Computed values

When Sr2Au3Zn4Sn (P-4m2) is calculated with DFT (r2SCAN), the partial DOS of Sr 4d states at EF per eV and Sr atom is 0.76, the partial DOS of Au 5d states at EF per eV and Au atom is 0.064, the partial DOS of Zn 3d states at EF per eV and Zn atom is 0.006, the partial DOS of Sn 5s states at EF per eV and Sn atom is 0.040 and the partial DOS of Sn 5p states at EF per eV and Sn atom is 0.46. When YTi2Ni9 (P4/mmm) is calculated with DFT (r2SCAN), the partial DOS of Y 4d states at EF per eV and Y atom is 0.080, the partial DOS of Ti 3d states at EF per eV and Ti atom is 0.12 and the partial DOS of Ni 3d states at EF per eV and Ni atom is 0.45. We ran DFT (r2SCAN) on Sc3RuPd2Ga3 (P-62m) and found that its partial DOS of Sc 3d states at EF per eV and Sc atom is 0.73, its partial DOS of Ru 4d states at EF per eV and Ru atom is 0.67, its partial DOS of Pd 4d states at EF per eV and Pd atom is 0.13, its partial DOS of Ga 4s states at EF per eV and Ga atom is 0.021 and its partial DOS of Ga 4p states at EF per eV and Ga atom is 0.61. When Ba2IrAgN (P4/mmm) is calculated with r2SCAN+rVV10, the partial DOS of Ba 5d states at EF per eV and Ba atom is 0.49, the partial DOS of Ir 5d states at EF per eV and Ir atom is 0.33, the partial DOS of Ag 4d states at EF per eV and Ag atom is 0.019 and the partial DOS of N 2p states at EF per eV and N atom is 0.16. When LiCm2IrO6 (P21/c) is calculated with DFT (r2SCAN), the Fermi-level density of states projected onto Cm 6d orbitals (eV⁻¹ per Cm atom) is 0.034, the Fermi-level density of states projected onto Cm 5f orbitals (eV⁻¹ per Cm atom) is 0.056, the partial DOS of Ir 5d states at EF per eV and Ir atom is 0.81 and the partial DOS of O 2p states at EF per eV and O atom is 0.10. When FePt3 (I4/mmm) is calculated with DFT (r2SCAN), the partial DOS of Fe 3d states at EF per eV and Fe atom is 0.47 and the partial DOS of Pt 5d states at EF per eV and Pt atom is 0.77. When La2Pd3Ga4Al (P-4m2) is calculated with DFT (r2SCAN), the partial DOS of La 5d states at EF per eV and La atom is 0.80, the partial DOS of La 4f states at EF per eV and La atom is 0.083, the partial DOS of Pd 4d states at EF per eV and Pd atom is 0.23, the partial DOS of Ga 4s states at EF per eV and Ga atom is 0.033, the partial DOS of Ga 4p states at EF per eV and Ga atom is 0.55 and the partial DOS of Al 3p states at EF per eV and Al atom is 0.22. When Ca2Sc2Sb2P (I4/mmm) is calculated with r2SCAN+rVV10, the partial DOS of Ca 3d states at EF per eV and Ca atom is 0.40, the partial DOS of Sc 3d states at EF per eV and Sc atom is 1.36, the partial DOS of Sb 5s states at EF per eV and Sb atom is 0.008, the partial DOS of Sb 5p states at EF per eV and Sb atom is 0.063 and the partial DOS of P 3p states at EF per eV and P atom is 0.081.